* orthorhombic In$_{4}$GaAsSb$_{4}$(100) surface (Imm2), t$_{film}$ = 9.0 Å: HISS calculated smallest direct gap 1.271 eV
* monoclinic Pb$_{3}$Sn$_{3}$SeTe$_{5}$ (P2/m), neutral Pb vacancy (next to 2 Se and 4 Te), 24-atom supercell, referenced to the pure elements: PET-OMAD-S (machine-learned potential) defect formation energy 1.14 eV